(100) surface of Si0.5Ge0.5 in the 2×1 reconstruction with one Cl at each end of every dimer, etch step (*Si)GeCl3 → *SiCl + GeCl2(g) (GeCl2 leaving; once the site has reacted with 2 HCl), starting coordination of the Ge site: 3 Cl at 2.15, 2.16, 2.16 Å + 1 Si at 2.45 Å, scissile bonds 2.16 and 2.45 Å, A_cell = 1.22 nm² by rev-vdW-DF2//r2SCAN+rVV10 (remark: r2SCAN+rVV10 missed its lab check on barriers; includes the strain of a crowded layer; one random arrangement of the alloy) → activation energy Ea 0.63 eV
Si(100)(2×1)-F, one F atop each dimer atom, etch step (*Si)2(*SiF)Si• + CF4(g) → (*Si)2(*SiF)SiF + CF3(g) (the dangling bond taking F from CF4), 1.18 nm^2 surface supercell by HSE06-D3(BJ)//r2SCAN+rVV10 (remark: this method missed its lab check on barriers; semilocal DFT tends to lower or remove radicals' barriers) → Ea from the adsorbed state 1.44 eV, ETS − E_separated reactants 1.28 eV, Ea,rev (from the adsorbed products) 1.49 eV, effective barrier including desorption, defined as the largest rise from any state to a later state 1.44 eV
methylated a-SiO2 representing SiOCH, with surface densities of 2.8 nm⁻² for Si-CH3 and 1.4 nm⁻² for OH, reaction O-H* + Hf(OiPr)4 → O-Hf(OiPr)3* + iPrOH (Hf(OiPr)4 = tetraisopropoxohafnium), simulation cell cross-section 1.45 nm² by optB88-vdW//r2SCAN+rVV10 (remark: r2SCAN+rVV10 missed its lab check on barriers; one patch of a glass that a learned potential made; the slab may have a lower form) → activation barrier relative to the adsorbed state 0.14 eV, energy of the transition state with respect to the separated reactants -1.54 eV
a-HfO2 with an OH site density of 6.7 sites/nm², reaction O-H* + Hf(OtBu)4 → O-Hf(OtBu)3* + tBuOH (Hf(OtBu)4 = tetrakis(tert-butoxo)hafnium) at a full inhibitor layer of acetylacetone (enol) (bound by Hacac + OH* → C5H7O2* + H2O; 3.3 per nm²), simulation cell cross-section 1.19 nm² by HSE06-D3(BJ)//r2SCAN+rVV10 (remark: not checked against measurements; crowded by its periodic images; from a constrained structure, not a true saddle; one patch of a glass that a learned potential made) → activation barrier relative to the adsorbed state 4.31 eV
NH2/NH-terminated amorphous Si3N4 (4.3 NH2/nm², 4.3 NH/nm²), reaction Mo(NMe2)4 → MoC8H24N4* (in which the surface's N-Si bond parts; Mo(NMe2)4 = tetrakis(dimethylamido)molybdenum), simulation cell cross-section 1.16 nm² by HSE06-D3(BJ)//r2SCAN+rVV10 (remark: r2SCAN+rVV10 missed its lab check on barriers; a structure isn't fully relaxed; its edge-sharing tetrahedra may be unusually reactive; one patch of a glass that a learned potential made; the adsorbed and transition states count from slightly different forms of the surface; the slab has a lower form) → activation barrier relative to the adsorbed state 1.58 eV
a-Al2O3 with an OH site density of 7.2 sites/nm², reaction C3H7Cl2Si* + H* → C3H8 + Cl2Si* at a full inhibitor layer of trichloro(propyl)silane (bound by Si(nPr)Cl3 + H* → SiC3H7Cl2* + HCl; 2.7 per nm²), simulation cell cross-section 1.11 nm² by optB88-vdW//r2SCAN+rVV10 (remark: r2SCAN+rVV10 missed its lab check on layers' densities and losses; a lower path may exist; one patch of a glass that a learned potential made; the saddle may be that of another motion; the slab has a lower form) → energy barrier 2.22 eV